DFT results

Within GGA-PBEsol, Al2Ti (Fm-3m, No. 225) is found to have a wavenumber of the lowest-lying optical phonon at the Brillouin zone centre (negative if imaginary) of 239.7 cm-1.
Cd3HgS4 (P3m1, No. 156) was studied in PET-OMAD-S (machine-learned potential), where its wavenumber of the lowest-lying optical phonon at the Brillouin zone centre (negative if imaginary) equals 24.41 cm-1.
Within GGA-PBEsol, Sc2InN3 (I4/mmm) is found to have a wavenumber of the lowest-lying optical phonon at the Brillouin zone centre (negative if imaginary) of 133.7 cm-1.
InAlN2 (P4/mmm) was studied in MACE-MPA-0 (machine-learned potential), where its wavenumber of the lowest-lying optical phonon at the Brillouin zone centre (negative if imaginary) equals -212.5 cm-1.
Within PET-OMat-S (machine-learned potential), LiAgFe2O4 (P2/m) is found to have a wavenumber of the lowest-lying optical phonon at the Brillouin zone centre (negative if imaginary) of 65.90 cm-1.
Li4Ag2ZnSn (R3m, No. 160) was studied in MACE-MPA-0 (machine-learned potential), where its wavenumber of the lowest-lying optical phonon at the Brillouin zone centre (negative if imaginary) equals 53.58 cm-1.
anatase titanium dioxide (+1.2% strain applied along the [001] axis) was studied in GFN1-xTB (tight binding), where its wavenumber of the lowest-lying optical phonon at the Brillouin zone centre (negative if imaginary) equals -96.62 cm-1.
Within GGA-PBEsol, AlGaPAs (Pmm2, No. 25) is found to have a wavenumber of the lowest-lying optical phonon at the Brillouin zone centre (negative if imaginary) of 93.02 cm-1.
Within MACE-MPA-0 (machine-learned potential), Gd2YO2 (I4/mmm, No. 139) is found to have a wavenumber of the lowest-lying optical phonon at the Brillouin zone centre (negative if imaginary) of 60.74 cm-1.
Within GFN1-xTB (tight binding), Ti2NbVN4 (C2/m) is found to have a wavenumber of the lowest-lying optical phonon at the Brillouin zone centre (negative if imaginary) of -77.17 cm-1.
LiAg5Sn2 (Pm, No. 6) was studied in PET-MAD-S 1.6 (machine-learned potential), where its wavenumber of the lowest-lying optical phonon at the Brillouin zone centre (negative if imaginary) equals 63.00 cm-1.
Within GGA-PBEsol, In2PSb (P-4m2, No. 115) is found to have a wavenumber of the lowest-lying optical phonon at the Brillouin zone centre (negative if imaginary) of 32.44 cm-1.
Within EAM (force field), PtAgCu2 (R-3m) is found to have a wavenumber of the lowest-lying optical phonon at the Brillouin zone centre (negative if imaginary) of 50.77 cm-1.
Within rigid-ion Morse (force field), tetragonal barium titanate (P4mm, No. 99) (+2% strain applied along the [100] axis) (remark: doubtful) is found to have a wavenumber of the lowest-lying optical phonon at the Brillouin zone centre (negative if imaginary) of 189.2 cm-1.
Cd2STe (P3m1) (+2% biaxial strain in the (0001) plane) was studied in LDA, where its wavenumber of the lowest-lying optical phonon at the Brillouin zone centre (negative if imaginary) equals 31.97 cm-1.
Within LDA, SnHfO4 (Cmmm, No. 65) is found to have a wavenumber of the lowest-lying optical phonon at the Brillouin zone centre (negative if imaginary) of 99.60 cm-1.
SrPbPI (Pmm2, No. 25) was studied in PBE+D3(BJ), where its wavenumber of the lowest-lying optical phonon at the Brillouin zone centre (negative if imaginary) equals -30.80 cm-1.
Within GGA-PBEsol, WMoO6 (P4mm, No. 99) (biaxially strained by -1.6% in the (001) plane) (remark: doubtful) is found to have a wavenumber of the lowest-lying optical phonon at the Brillouin zone centre (negative if imaginary) of -430.0 cm-1.
Within SevenNet-l3i5 (machine-learned potential), LiNiO6Br (P312, No. 149) is found to have a wavenumber of the lowest-lying optical phonon at the Brillouin zone centre (negative if imaginary) of 78.95 cm-1.
A nanosheet of Bi2Te2Se (in-plane strain: +2%, biaxial) was studied in GGA-PBEsol, where its wavenumber of the lowest-lying optical phonon at the Brillouin zone centre (negative if imaginary) equals 35.24 cm-1.
Within SevenNet-0 (machine-learned potential), In2SeS (Pmn21) is found to have a wavenumber of the lowest-lying optical phonon at the Brillouin zone centre (negative if imaginary) of 19.25 cm-1.
Within GGA-PBEsol, α-germanium telluride (biaxially strained by +0.75% in the (0001) plane) is found to have a wavenumber of the lowest-lying optical phonon at the Brillouin zone centre (negative if imaginary) of 67.19 cm-1.
Within GFN1-xTB (tight binding), B3P2As (I-4m2, No. 119) (uniaxially strained by +1% along [100], zero transverse strain) is found to have a wavenumber of the lowest-lying optical phonon at the Brillouin zone centre (negative if imaginary) of 190.8 cm-1.
Within MACE-MPA-0 (machine-learned potential), Sc8YInN10 (P-1, No. 2) is found to have a wavenumber of the lowest-lying optical phonon at the Brillouin zone centre (negative if imaginary) of 135.8 cm-1.